DFT (r2SCAN) gives Ba2BC2N2(CN) in Cm a net magnetic moment of 0.00 μB/atom.
G0W0@r2SCAN gives Ba2PrNbO6 in P21/c (remark: 4f levels left out) a least direct gap by G0W0 from r2SCAN of 5.03 eV and an excess of the least direct gap over the band gap by G0W0 from r2SCAN of 0.06 eV.
hybrid DFT (HSE06) gives RaSrI3 in Cmc21 a theoretical least direct gap of 0.98 eV.
DFT (PBE) gives LiCrVF6 in P-31c a density of 3.72 g/cm³, an energy above competing phases of 43 meV/atom and a cohesive energy of 4.69 eV/atom.
PBEsol+DMFT at 600 K with a fixed double counting, paramagnetic predicts that NaNi2Se2 in I4/mmm (double counting: fixed, kelvin: 600) has a paramagnet's gap by DMFT of 0.0 eV, a mass enhancement by DMFT of 1.8, an electronic heat capacity coefficient γ by DMFT, per formula unit of 22.6 mJ/(mol K²), a paramagnet's largest lasting local moment along one axis by DMFT of 0.3 μB and a largest instantaneous local moment along one axis by DMFT of 1.06 μB.
hybrid DFT (HSE06) gives Sr2Hf2Ta2O11 in P21/m a net magnetic moment of 0.00 μB/atom.
DFT (PBEsol) gives La2PtSe4 in I-42d a volume of 29.4 Å³/atom.
r2SCAN+D4 gives ZrNbI5 in P-1 a density of 5.63 g/cm³ and an energy above competing phases of 13 meV/atom.
r2SCAN+rVV10 predicts that CuC2O4·2H2O in C2/m has a density of 2.41 g/cm³, an energy above competing phases of 72 meV/atom and a cohesive energy of 4.60 eV/atom.
DFT (PBE) predicts that Li3Rh5Ir4 in Imm2 has a bulk modulus of 211 GPa.
hybrid DFT (HSE06) predicts that Li4CuAlSe4 in P21/m has a theoretical least direct gap of 3.13 eV.
DFT (r2SCAN) predicts that Ba4Mg2O3N2 in P-3m1 has a shear modulus of 44.6 GPa and a Young's modulus of 113 GPa.
hybrid DFT (HSE06) gives PbO in Pnma a theoretical band gap of 2.55 eV. Measurements on PbO (phase not stated) find a band gap of 1.9 eV (298 K).
DFT (r2SCAN) gives ScV6Ge4Si2 in P6/mmm a formation energy of -0.47 eV/atom.
DFT (r2SCAN) predicts that Np2Mo3Si4 in P21/c has a largest atomic moment of 3.39 μB, a magnetisation of 0.52 T, a size of the spin polarisation at Fermi level of 5 % and a lead of parallel spins over the best other order of 16 meV per magnetic atom.
DFT (r2SCAN) gives FeNi3 in P63/mmc a density of 8.90 g/cm³, an energy above competing phases of 21 meV/atom, a cohesive energy of 4.76 eV/atom and a states at Fermi level of 0.65 per eV per atom.